HSE predicts that CN$_2$Zn in #122 (at 6 GPa) has a lowest Γ-point phonon frequency excluding acoustic modes (imaginary reported as negative) of 50.14 cm^-1.
GGA-PBEsol gives Nb3Mo5 in Fmmm a lowest Γ-point phonon frequency excluding acoustic modes (imaginary reported as negative) of 159.6 cm^-1, a λ of 0.270 and a 300 K electron mean free path of 17.20 nm.
GGA-PBEsol predicts that Ca$_2$IrO$_3$ in #71 has a lowest Γ-point phonon frequency excluding acoustic modes (imaginary reported as negative) of 134.7 cm^-1.
HSE predicts that MgBe2SeS2 in Cc (+2.4% uniaxial strain along [001]) has a lowest Γ-point phonon frequency excluding acoustic modes (imaginary reported as negative) of 95.76 cm^-1.
rVV10 predicts that Cl$_6$MgV$_2$ in #12 (remark: not the ground state) has a lowest Γ-point phonon frequency excluding acoustic modes (imaginary reported as negative) of 78.39 cm^-1.
GGA-PBEsol predicts that Ag$_2$O$_6$PV in #12 (-2% (010) biaxial strain) has a lowest Γ-point phonon frequency excluding acoustic modes (imaginary reported as negative) of 13.15 cm^-1, a one-third of the trace of the high-frequency dielectric tensor of 5.576 and a directionally averaged long-wavelength refractive index of 2.361.
HSE predicts that Al$_2$NiPt in #123 has a lowest Γ-point phonon frequency excluding acoustic modes (imaginary reported as negative) of 94.68 cm^-1.
B3LYP predicts that ordered Si$_{0.5}$Ge$_{0.5}$ in #156 (at 4.5 GPa) has a lowest Γ-point phonon frequency excluding acoustic modes (imaginary reported as negative) of 63.74 cm^-1.
DFT-LDA predicts that ordered Sr$_{0.5}$Ca$_{0.5}$O in #123 (with the lattice vectors of CaCdO$_2$) has a lowest Γ-point phonon frequency excluding acoustic modes (imaginary reported as negative) of 131.9 cm^-1.
HSE gives Y3Ru2In in P4/mmm (-1% biaxial strain in the (110) plane) a lowest Γ-point phonon frequency excluding acoustic modes (imaginary reported as negative) of 68.38 cm^-1.
GGA-PBEsol predicts that AgAlCo$_2$ in #156 (+1% strain applied along the [1$\bar{1}$00] axis) has a lowest Γ-point phonon frequency excluding acoustic modes (imaginary reported as negative) of 72.48 cm^-1.
HSE predicts that AgCNS in #58 (-0.75% (001) biaxial strain) has a lowest Γ-point phonon frequency excluding acoustic modes (imaginary reported as negative) of 17.27 cm^-1.
r²SCAN predicts that CaINSr in #164 (-1% (0001) biaxial strain) has a lowest Γ-point phonon frequency excluding acoustic modes (imaginary reported as negative) of 49.39 cm^-1, a one-third of the trace of the high-frequency dielectric tensor of 5.130, a directionally averaged long-wavelength refractive index of 2.265 and a birefringence (n$_e$ − n$_o$) of 0.010.
PET-MAD-S 1.6 (machine-learned potential) gives Mg4CuGa in I422 (-1.5% biaxial strain in the (100) plane) a lowest Γ-point phonon frequency excluding acoustic modes (imaginary reported as negative) of 120.5 cm^-1.
GGA-PBEsol predicts that AlS in #58 has a lowest Γ-point phonon frequency excluding acoustic modes (imaginary reported as negative) of 71.41 cm^-1, a one-third of the trace of the high-frequency dielectric tensor of 6.083 and a directionally averaged long-wavelength refractive index of 2.466.
GGA-PBEsol gives AgCu$_7$ in #225 a lowest Γ-point phonon frequency excluding acoustic modes (imaginary reported as negative) of 94.05 cm^-1.